Simulation summary

formula, space group, case, method, result
tetragonal MgCu2SiS4, I-42m, "substitutional Sb impurity at the Si site (SbSi), substitution level 1/4", MACE-MPA-0 (machine-learned potential), substitution energy 2.17 eV
triclinic NaScAsPO7, P1, -, DFT (PBEsol), formation energy referenced to the C2 phases of NaScAs2O7 and NaScP2O7 2.613 meV atom⁻¹
trigonal ordered Ta0.5Nb0.5WS4, P3m1, "neutral W-site vacancy (VW) (site 2 of 2), 36-atom supercell, elemental reference states", r²SCAN+rVV10, energy of formation 5.70 eV
rhombohedral In6GaAs7, R3m, "substitutional Ge impurity at the As site (GeAs) (site 4 of 7), 14.3% Ge substitution", hybrid DFT (HSE06), theoretical E_LUMO − E_HOMO 0.000 eV